Computed values

According to PET-MAD-S 1.6 (machine-learned potential), AlB2N2P (P3m1) has a shear modulus (Hill average) of 139.9 GPa, a Young's modulus (Hill average) of 344.2 GPa, an elastic constant C11 of 376.3 GPa, an elastic constant C12 of 153.2 GPa, an elastic constant C13 of 74.23 GPa and an elastic constant C33 of 565.0 GPa.
At the vdW-DF-cx level, C$_{18}$H$_{10}$Cl$_2$O$_2$S$_2$ (#2) (at 2 GPa) shows a hole mass (harmonic mean over directions) of 4.629 m_e.
According to PBEsol, ZrSc$_3$N$_4$ (#221) has a volume of 11.3 Å³ per atom.
According to PET-OMat-S (machine-learned potential), CoTi2Te4 (C2/m) (remark: without LO-TO splitting) has a top optical phonon of 250 cm⁻¹.
At the r2SCAN level, La$_2$Cu$_3$Al$_4$Ge (#115) shows a calculated band gap of 0.00 eV.
According to r2SCAN, RbNa$_2$MnO$_4$ (#82) (on the lattice of RbNa2ReO4) has a mean electron mass of 2.27 electron masses.
According to PET-OMAD-S (machine-learned potential), MgGa$_2$SnN$_4$ (#25) has a bulk modulus of 145 GPa.
According to LDA, β-SnS (#63) (-0.8% uniaxial strain along [010]) has a median energy of the optical transitions of 2.387 eV.